Simulation summary

| formula | space group | system | functional | remark | result |
|---|---|---|---|---|---|
| Si_2O≡Si dangling bond near the Si(001)/HfSiO<sub>4</sub> interface | - | 0.7 Å into the Si from interface 1, the upper (001) face of Si against HfSiO4, total charge 0, reaction: Si-H + HCl → Si-Cl + H2 | r2SCAN | one path at one site in one model; not checked against measurements | ΔE‡ (forward) 0.70 eV |
| single Sn atom adsorbed at an A-type, square-microfaceted step of Re(0001) | - | - | r2SCAN+rVV10 | this method missed its lab check on barriers | upper-terrace diffusion barrier (hopping) 0.040 eV; migration barrier along the step bottom, by hopping 0.613 eV; step-down diffusion barrier via the hopping mechanism, relative to the upper-edge site 0.205 eV; ESB for a descending hop (descent transition state relative to terrace transition state) 0.282 eV; step-descent barrier by exchange, from the upper step edge 0.530 eV; Ehrlich–Schwoebel barrier for exchange (step-descent saddle energy minus terrace saddle energy) 0.607 eV |
| (0001) LaF<sub>3</sub> | - | ligand transfer F* + Ga(CH3)3 → CH3* + GaF(CH3)2, which hands CH3 to a top La atom (originally bonded to 9 F), surface unit cell of 1.33 nm² | r2SCAN+rVV10 | this method missed its lab check on barriers; a higher saddle may lie on the way; a lower path may exist; the ligand ends on another atom | largest cumulative energy rise from any state to a later one on the reaction and desorption pathway 2.71 eV |
| zinc blende cadmium(II) telluride | - | substitutional sodium on the cadmium site, each chemical potential set to the energy per atom of the pure element | r2SCAN+rVV10 with HSE06 band edges | not checked against measurements | formation energy with the Fermi level at midgap -0.07 eV; favoured charge state with the Fermi energy at the middle of the band gap -1 e |
| Ir | Fm-3m | (5 5 -1) surface, unreconstructed, vicinal to (110) | RPBE on rescaled PBEsol geometries | not checked against measurements | vacuum work function 4.86 eV |
| luzonite-type Ga<sub>0.75</sub>Al<sub>0.25</sub>As | - | substitutional carbon on the gallium site, ordered phase of the alloy | HSE06 | a charge may not be stable; this method missed its lab check | charge-state transition level (0/+1) referenced to the VBM 1.22 eV; charge-state transition level (0/+1) under the CBM 0.45 eV; charge-state transition level (−1/0) referenced to the VBM 1.37 eV; charge-state transition level (−1/0) under the CBM 0.30 eV |
| Ni at the Σ9 symmetric tilt grain boundary with [1-10] tilt axis and (114) habit plane in fcc Cu | - | 1.08 nm² per solute atom | PBEsol | only its sign in r2SCAN was checked against measurements | change in ideal work of separation per segregant atom, Rice-Wang thermodynamic model, segregant at its most favourable site on either fracture surface (negative if embrittling) 0.07 eV |
| unsupported 6-cation-layer (100) slab cleaved from ferroelectric o-HfO<sub>2</sub> (Pca21) | - | c-polar, 1×2 surface cell (51 Å²), clean faces, 1 Y_Hf + 1 H_i, both at the second cation layer | r2SCAN+rVV10 | not checked against measurements; includes a move of the H to the surface | mean effective coordination number (ECoN) of Y 6.6; average Y bond length 2.254 angstrom; average Bader charge on the yttrium atoms 2.24 e; shortest yttrium–hydrogen distance 6.29 angstrom; mean change in the vectors of bonds distant from the dopant sites 0.01 angstrom |